Calculated properties

## amorphous InGaZnO4, Ga atom (neighbours O at 1.83, 1.84 and 1.84 Å; H at 1.71 Å; nearest metal Ga at 3.06 Å; 1.71 Å from the defect) at an O vacancy holding two H (charge +2; as one H on metal and a hydroxyl; the missing O was bonded to 2 Ga and 1 Zn; nearest metals Ga at 1.8 Å, Ga at 1.9 Å, Zn at 2.5 Å, Zn at 3.9 Å and Ga at 3.9 Å)
LAK ΔSCF on r²SCAN geometries results
remark: not checked against measurements; a learned potential made the glass; without the cell's charged background, about 0.2 eV higher per unit of positive charge
core-level Ga 2p binding-energy shift (relative to its element's mean in the defect-free film): 0.67 eV